Simulation summary

r²SCAN gives Cu diffusion along the Σ9 (221)[1-10] symmetric tilt grain boundary in fcc Rh (remark: this method missed its lab check) a segregation energy from its most stable site in bulk Rh (negative if bound) of -0.13 eV.